{"compound": "Th2SnPo", "space_group": "Fd-3m", "method": "r2SCAN meta-GGA", "net magnetic moment [μB per atom]": 0.00}
{"compound": "MgTiN2", "space_group": "Cm", "method": "r2SCAN meta-GGA", "net magnetic moment [μB per atom]": 0.00}
{"compound": "zinc telluride", "method": "r2SCAN meta-GGA", "net magnetic moment [μB per atom]": 0.00}
{"compound": "NaCl-type hafnium monocarbide", "method": "r²SCAN+rVV10", "net magnetic moment [μB per atom]": 0.00}
{"compound": "MgZr6CdAl2", "space_group": "Cmmm", "method": "r2SCAN meta-GGA", "net magnetic moment [μB per atom]": 0.00}
{"compound": "Cd2SbP2Br", "space_group": "C2/c", "method": "r²SCAN+rVV10", "net magnetic moment [μB per atom]": 0.00}
{"compound": "In6WO12", "space_group": "R-3", "method": "r2SCAN meta-GGA", "net magnetic moment [μB per atom]": 0.00}
{"compound": "Na3Li2IO6", "space_group": "C2/m", "method": "r2SCAN meta-GGA", "net magnetic moment [μB per atom]": 0.00}
{"compound": "LiMgAgHg", "space_group": "F-43m", "method": "r2SCAN meta-GGA", "net magnetic moment [μB per atom]": 0.00}
{"compound": "AgHg2Au3S4", "space_group": "P-1", "method": "r²SCAN+rVV10", "net magnetic moment [μB per atom]": 0.00}
{"compound": "Hg3OI", "space_group": "P-1", "method": "r²SCAN+rVV10", "net magnetic moment [μB per atom]": 0.00}
{"compound": "MgZn5O6", "space_group": "Cm", "method": "r2SCAN meta-GGA", "net magnetic moment [μB per atom]": 0.00}
{"compound": "scheelite-type sodium metaperiodate", "method": "rev-vdW-DF2", "net magnetic moment [μB per atom]": 0.00}
{"compound": "BaCeCl3F3", "space_group": "P-6", "method": "r2SCAN meta-GGA", "net magnetic moment [μB per atom]": 0.00}
{"compound": "Na4CdP2", "space_group": "R-3m", "method": "r²SCAN+rVV10", "net magnetic moment [μB per atom]": 0.00}
{"compound": "GeSiO3", "space_group": "R-3", "method": "rev-vdW-DF2", "net magnetic moment [μB per atom]": 0.00}
{"compound": "Zn5Zr2Se4Cl10", "space_group": "P2", "method": "HSE06+D3", "net magnetic moment [μB per atom]": 0.00}
{"compound": "Y3Si2C2", "space_group": "Cmmm", "method": "r²SCAN+rVV10", "net magnetic moment [μB per atom]": 0.00}
{"compound": "BaIn2", "space_group": "P6/mmm", "method": "r2SCAN meta-GGA", "net magnetic moment [μB per atom]": 0.00}
{"compound": "D03 triiron aluminide", "method": "r2SCAN meta-GGA", "net magnetic moment [μB per atom]": 1.86, "experiment": "saturation moment per atom = 1.3 μB"}
{"compound": "As2P2S4", "space_group": "C2/c", "method": "r2SCAN meta-GGA", "net magnetic moment [μB per atom]": 0.00}
{"compound": "Sr3Ir4Sb4", "space_group": "I-43m", "method": "GGA-PBE", "net magnetic moment [μB per atom]": 0.00}
{"compound": "Na3AgO", "space_group": "Pm-3m", "method": "r2SCAN meta-GGA", "net magnetic moment [μB per atom]": 0.00}
{"compound": "TlCuSnS3", "space_group": "Cmcm", "method": "r2SCAN meta-GGA", "net magnetic moment [μB per atom]": 0.00}